Computed values

I6 Na2 Pb1 Sn1 (P4/m) / HSEsol / theoretical Eg (direct): 1.613 eV
scandium tantalate (ScTaO₄) (P4̄m2), under 4.5 GPa pressure / PBE / theoretical Eg (direct): 3.092 eV
Ge1 N4 Si2 (P2₁/m), under biaxial strain of +2% in the (001) plane, other dimensions fixed / PBE / theoretical Eg (direct): 3.258 eV
GeSiO4 (Cmmm), +2.4% uniaxial strain along [100] / GW (G0W0@PBE) / theoretical Eg (direct): 4.910 eV
ordered Cd₀.₅Zn₀.₅Al₂O₄ (F4̄3m), under 20 GPa pressure / mBJ / theoretical Eg (direct): 5.552 eV
Hf1 K2 Mg1 O4 (C2/m), -2% uniaxial deformation along [001] / PBE0@PBE / theoretical Eg (direct): 6.321 eV
ScAlO3 (R3c) / PBE / theoretical Eg (direct): 4.878 eV
ordered Ge₀.₂₅Si₀.₇₅ (C2/m), under 4 GPa pressure / PBEsol / theoretical Eg (direct): 0.711 eV
CsCl-type cesium auride (Pm3̄m) / GLLB-SC / theoretical Eg (direct): 3.507 eV
Bi1 Li2 Nb1 O6 (R3̄), (0001) biaxial strain, ε = +1% / LDA (VWN) / theoretical Eg (direct): 1.434 eV
ordered W₀.₅Mo₀.₅Se₁.₅Te₀.₅ (P3m1), -1.6% uniaxial deformation along [0001] / LDA / theoretical Eg (direct): 1.278 eV
Mg1 Se2 Sr1 (R3̄m), (0001) biaxial strain, ε = -2.25% / HSE06@PBE / theoretical Eg (direct): 3.551 eV